[PBEsol] LiSr2CuO4 (space group P4/mmm): volume = 12.9 Å³/atom
[r²SCAN] HfMn2Ni9 (space group P4/mmm), -1.5% uniaxial strain along [100]: volume = 11.6 Å³/atom
[GAM] Pt2CuAl4 (space group R-3m): volume = 15.5 Å³/atom
[r²SCAN+D3(BJ)] LiH3NBr (space group P21): volume = 12.9 Å³/atom
[r²SCAN] MgNi2Ga (space group Fm-3m): volume = 12.5 Å³/atom
[PBEsol] LiCuSO4 (space group I-4): volume = 12.0 Å³/atom
[HSE06] HfNi2Ru4Zn (space group Amm2), -1.5% equibiaxial strain in (001): volume = 13.4 Å³/atom
[AM05] NaBrF6 (space group R-3m): volume = 14.5 Å³/atom
[MACE-MPA-0 (machine-learned potential)] RuCo2CuAl4 (space group R-3m): volume = 12.5 Å³/atom
[SevenNet-l3i5 (machine-learned potential)] W2NbGe2 (space group P4/mbm): volume = 16.5 Å³/atom
[LDA] CsPCl6 (space group F-43m): volume = 26.3 Å³/atom
[PBEsol] ZnCd3STe3 (space group P3m1): volume = 30.1 Å³/atom